Simulation summary

When tetragonal YAlN2 [P4/mmm] (constrained to the YScN2 lattice) is calculated with PET-OMat-S (machine-learned potential), the bulk modulus is 127 GPa.